Calculations on Pt6ZnSn (P4/mmm) with DFT (r2SCAN) yield a smallest platinum–platinum separation d_min of 2.75 angstrom, a Pt–Zn nearest-neighbor distance of 2.75 angstrom and a Pt–Sn nearest-neighbor distance of 2.80 angstrom.
With r²SCAN+rVV10, we obtain for C6H10NNaO9S (P-1) a Na–O nearest-neighbor distance of 2.29 angstrom.
With r²SCAN+rVV10, we obtain for Ni2Te3 (R-3m) a smallest nickel–nickel separation d_min of 2.46 angstrom and a Ni–Te nearest-neighbor distance of 2.49 angstrom.
With r²SCAN+U, we obtain for MgFe2O5 (Cmcm) a Fe–O nearest-neighbor distance of 1.81 angstrom and a Mg–O nearest-neighbor distance of 2.01 angstrom.
Calculations on Sc2NbCu (P4/mmm) with DFT (r2SCAN) yield a Sc–Cu nearest-neighbor distance of 2.79 angstrom and a Sc–Nb nearest-neighbor distance of 3.08 angstrom.
Calculations on La2RhPd3P4 (P-4m2) with DFT (r2SCAN) yield a Pd–P nearest-neighbor distance of 2.42 angstrom, a Rh–P nearest-neighbor distance of 2.48 angstrom and a La–P nearest-neighbor distance of 3.19 angstrom.
Calculations on La6IrSe3S2 (C2/m) with r²SCAN+rVV10 yield a La–Ir nearest-neighbor distance of 2.87 angstrom, a La–S nearest-neighbor distance of 2.93 angstrom and a La–Se nearest-neighbor distance of 3.04 angstrom.
Calculations on Tl2CeSe3 (C2/m) with r²SCAN+rVV10 yield a Ce–Se nearest-neighbor distance of 2.84 angstrom and a Tl–Se nearest-neighbor distance of 3.13 angstrom.